Computed values

formula, space group, case, functional, remark, result
"Ge–Bi pair (neutral atoms, isolated)", -, "lowest electronic state found, classical scattering by the repulsive part of the potential, by centre-of-mass energy", scalar-relativistic r2SCAN, not checked against measurements, transport cross section at 100 eV 4.98 Å²; transport cross section at 300 eV 3.24 Å²; transport cross section at 1000 eV 1.86 Å²; transport cross section at 3000 eV 1.02 Å²
amorphous In-Ga-Zn-O (In:Ga:Zn = 2:2:1), -, "Ga atom (bonded to 4 O; 3.08 Å from the defect) at interstitial H (charge -1; as a hydroxyl; nearest metals Ga at 2.6 Å, In at 2.6 Å, Ga at 2.6 Å, In at 2.7 Å and Ga at 3.1 Å)", LAK on r2SCAN geometries, "such values missed their lab check; a learned potential made the glass; it may ionize in a larger cell; metals trap two of the electrons, and in HSE06 such forms are almost never as stable as charge +1", ⁷¹Ga quadrupole coupling constant (C_Q) -8.0 MHz
[Ir(NH3)(H2O)5]⁴⁺ in the aqueous phase, -, "octahedral, doublet", B3LYP-D4/C-PCM with no outer waters, -, highest ν_harm 3738 cm^-1
gas-phase reaction Mo(CH2CHCH2)Cp(CO)2 → Mo(CH2CHCH2)(CO)2 + Cp, -, -, r2SCAN+rVV10//PBE0-D3(BJ), not checked against measurements; a ground state's spin is unsure, ΔH_298K of reaction 458.6 kJ mol⁻¹
"NH2/NH-terminated a-Si3N4 (4.3 NH2 nm⁻², 4.3 NH nm⁻²)", -, "N atom (bonded to 2 H and N; donating an H bond to N) of intact adsorbed N2H4, coverage 0.86 per nm²", r2SCAN on r2SCAN+rVV10 geometries, "one small patch, and a learned potential made the glass; the surface is metastable, as it has a lower form", "ground-state partial charge on N from Bader analysis -0.83 e; final-state partial charge on N from Bader analysis, including the charge of the core hole -0.89 e; change in adsorbate Bader electron population from the ground state to the core-hole state (overestimates electron transfer) 0.21"
"a-InGaZnO4 (low density, 5.53 g/cc)", -, "Ga atom (bonded to 4 O; to 5 O without the defect; 2.21 Å from the defect) at an O vacancy (charge +2; the missing O was bonded to 1 In, 2 Ga and 1 Zn; nearest metals Ga at 2.1 Å, Ga at 2.2 Å, In at 2.5 Å, Zn at 2.8 Å and Ga at 3.7 Å)", r²SCAN, "not checked against measurements; a learned potential made the glass; without the cell's charged background, about 0.2 eV higher per unit of positive charge; with the core hole its sign may differ", Ga 1s XPS binding energy shift (initial-state approximation) referenced to the mean of all Ga sites in the defect-free film 0.12 eV; initial-state Ga 1s core-level shift (CLS) from the same atom's binding energy in the pristine structure 0.28 eV
adsorbate-free Mo(110), -, "C atom (in C2H6Ga; bonded to 3 H and Ga, and to Mo of the surface) of the adsorbed product of the step GaMe3 → GaMe2* + Me*, coverage 0.89 per nm²", r2SCAN ΔSCF on r2SCAN+rVV10 geometries, not checked against measurements; the product may have lower forms, "ΔEB(C 1s) relative to gas-phase TMGa (C bound to 3 H and Ga), with Φ of the adsorbate-free surface added to the adsorbate's EB -1.51 eV; initial-state part of the C 1s shift (relative to C bonded to 3 H and Ga in gaseous GaMe3, after adding the adsorbate-free surface's work function) 1.37 eV; final-state (screening) part of the C 1s shift (relative to C bonded to 3 H and Ga in gaseous GaMe3, after adding the adsorbate-free surface's work function) -2.88 eV"
HfSi2, Cmcm, Si_Hf-V_Hf pair, PBEsol, not checked against measurements, complex binding energy (positive = bound) for Hf vacancy and Si on Hf's site 0.01 eV
"gallium zinc oxide (amorphous, 5 Ga per 1 Zn)", -, "Ga atom (bonded to 4 O; 3.52 Å from the defect) at an O vacancy holding one H (charge +1; as H on metal; the missing O was bonded to 3 Ga; nearest metals Ga at 1.8 Å, Ga at 2.2 Å, Ga at 2.4 Å, Ga at 3.3 Å and Ga at 3.5 Å)", r²SCAN, "not checked against measurements; a learned potential made the glass; without the cell's charged background, about 0.2 eV higher per unit of positive charge; with the core hole its sign may differ", Ga 1s XPS binding energy shift (initial-state approximation) referenced to the mean of all Ga sites in the defect-free film 0.39 eV; initial-state Ga 1s core-level shift (CLS) from the same atom's binding energy in the pristine structure 0.07 eV
amorphous Ta2O5 with 4.7 OH/nm², -, "reaction OH* + EtOH → OEt* + H2O (EtOH = ethanol), 1.27 nm² cell, gas at 10 Pa", transition-state theory on r2SCAN+rVV10, this method missed its lab check on sticking probabilities; one patch of a glass that a learned potential made; the slab has a lower form, "log10 of the net rate per site in s⁻¹ at 150 °C, ignoring competing reactions 4.4; log10 of the net rate per site in s⁻¹ at 250 °C, ignoring competing reactions 4.1; log10 of the net rate per site in s⁻¹ at 350 °C, ignoring competing reactions 3.5; log10 of the net rate per site in s⁻¹ at 450 °C, ignoring competing reactions 3.1"
"wurtzite ZnO (10-10) slab model (space group P63mc, 6 cation layers, no substrate)", -, "2×1 cell, with 1 NH3 taken up on each face per 34 Å² cell", r2SCAN+rVV10, not checked against measurements; sensitive to the arrangement of H; the k-mesh can miss a band edge, bulk-referenced EA on the higher-vacuum-level side of the slab 2.90 eV; electron affinity from the bulk CBM at the surface with the lower vacuum level 2.87 eV
an SnS-type monolayer of GeSe, -, "at -4% biaxial strain, relaxed from a polar start", LDA, not checked against measurements, armchair component of the 2D stress (tension taken as positive) -3.65 N/m; zigzag-direction 2D stress (positive in tension) -4.60 N/m
interstitial fluorine just below the ruthenium (0001) surface, -, "the most weakly bound atom of an adsorbed layer of 10.5 F atoms/nm² (6 per cell), with the others left on the surface, most stable site 2.15 to 4.3 Å deep", rev-vdW-DF2, -, vertical position of F above the clean surface's outermost atoms -3.42 angstrom; closest fluorine–ruthenium contact distance 1.96 angstrom; nearest-neighbor F–F distance between this atom and the rest of the layer 5.53 angstrom; Bader net atomic charge Q(F) -0.67 e
gas-phase DEA pathway of HfF4(NH3) with HfF4⁻ as the ionic fragment and NH3 as the neutral fragment, -, -, r2SCAN-D4//ωB97X-D3(BJ), not checked against measurements, thermochemical threshold Eth(0 K) 0.57 eV
bare Cu(111) substrate, -, "ordered monolayer of the alkyne C14H26 (R-C≡CH → RCC* + ½ H2, R = dodecyl)", BEEF-vdW on rev-vdW-DF2 geometries, this kind of calculation missed its lab check, "grafting density σ with minimum energy per molecule (σ = 3.64, 4.55 or 5.21) 4.55 molecules/nm²"
gaseous TiCl3(NH2), -, name: amidotrichlorotitanium, ωB97M-V without VV10//ωB97X-D3(BJ), -, μ 2.96 D